Calculated properties

| Compound | Case | Theory | Remark | Result |
|---|---|---|---|---|
| amorphous oxide of In and Ga in the atomic ratio 2:1 | O atom (bonded to 2 In and 1 Ga; 3.19 Å from the defect) at an O vacancy (charge +2; the missing O was bonded to 1 In and 2 Ga; nearest metals Ga at 2.1 Å, Ga at 2.2 Å, In at 2.3 Å, Ga at 3.2 Å and In at 3.5 Å) | HSE06 on r²SCAN geometries | such values missed their lab check; a learned potential made the glass | C_Q (e²qQ/h) of ¹⁷O 4.69 MHz |
| non-crystalline GeSe2 | reaction Ge-Se + H2S → Ge-SH + H-Se of one molecule with one Ge-Se bond, 3 typical bonds, averaged | r²SCAN on r²SCAN+rVV10 geometries | barely checked against measurements; a learned potential made the glass; probably about 0.2 eV too low, to judge by coupled cluster on molecules | barrier to reaction from the molecule's energetically most favourable state beside the bond 0.68 eV |
| clean Si(001)-2×1 | band of the wag of SiH2 bonded to Cl and Ge (one mode per cell) at the reacting site after the step SiH3Cl(g) → SiH2Cl* + H* (at the two atoms of one dimer (bare Si and bare Ge)), 2.4 nm² cell | r²SCAN+rVV10 | not checked against measurements; the product may have lower forms | infrared intensity I⊥ (per cell, field perpendicular to the surface plane) 62 km/mol |
| amorphous oxide of In and Ga in the atomic ratio 3:1 | Ga atom (with a share of the trapped electrons; neighbours O at 1.85, 1.90 and 1.92 Å; nearest metal Ga at 3.06 Å; 1.7 Å from the defect) at an O vacancy (charge 0; the missing O was bonded to 2 In and 2 Ga; nearest metals Ga at 1.7 Å, In at 2.3 Å, Ga at 2.4 Å, In at 2.5 Å and Ga at 3.5 Å) | r2SCAN | a learned potential made the glass; the structure isn't a minimum in HSE06; it may ionize in a larger cell | s-electron gain inside the atomic sphere vs. the same atom with no defect 0.11 |
| bare cubic TaN(100), distorted | surface Ta atom (bonded to 5 N, and to C of the adsorbate; 0.5 Å below the adsorbate-free surface's top heavy atom; one of 2 alike) beside intact adsorbed pyrrole, coverage 0.65 per nm² | r²SCAN ΔSCF on r²SCAN+rVV10 geometries | its lab check passed, but had no case like this; the thin slab distorts; the surface is metastable, as it has a lower form; the slab is probably too thin, so it may be 0.4 eV off | binding energy offset of the tantalum 4f7/2 photoemission peak from the substrate's own peak -0.27 eV; initial-state term of ΔEB(Ta 4f7/2) relative to the substrate line -0.40 eV; final-state component of the Ta 4f7/2 CLS (referenced to the substrate line) 0.13 eV |
| the reaction Al(hfac)(CH3)2* → Al(hfac)(CH3)* + CH3* on Rh(111) | hfac: hexafluoroacetylacetonate | harmonic transition-state theory on r²SCAN+rVV10//rev-vdW-DF2 | the same calculation in rev-vdW-DF2 missed its lab check on barriers; the slab's lower magnetic state isn't used | base-10 logarithm of the per-site reverse rate constant in s⁻¹ at 300 °C and unit coverages 6.9 |
| the aqueous cleavage of the Mo-O bond of MoO2(OH)-OMoO2OH (a cluster model of MoO3) by HF2⁻ | 1 further explicit water, etchant at 1 mol/L, a path on which the metal first binds the new group | LC-ωPBE-D3(BJ)/SMD//B3LYP-D4 | this method missed its lab check; includes the metal's uptake of water; the metal may hold too few waters; with so few waters the separated reactants lie too high, so the etchant seems too reactive; forms with a further bridge, which can be much lower, were left out | relative Gibbs energy of the post-reaction complex (25 °C, separated reactants as zero) -32.8 kJ/mol |
| loss of one H atom from adsorbed H2O to the Ru(0001) surface, leaving OH* and H*, at a PF3 precoverage of 2.9 per nm² | supercell area of 1.02 nm² | rev-vdW-DF2 | this method missed its lab check on clean surfaces' barriers | forward barrier Ea,fwd, referenced to the adsorbed reactant 0.92 eV; reverse activation energy relative to the separately adsorbed products 1.29 eV; change in transition-state energy from the clean surface, with both energies relative to the gas -0.02 eV |